Computed values

one Cd atom on substrate-free monolayer 1H-WSe₂ with an isolated O_Se point defect in the top Se sublayer, as-landed position, atom supplied from below by r²SCAN+rVV10 -> Bader effective charge of Cd, positive for electron loss 0.06 e, Hirshfeld atomic spin moment, Cd 0.00 μ_B, total spin magnetic moment 0.0 μ_B, minimum Cd–Se separation 3.53 Å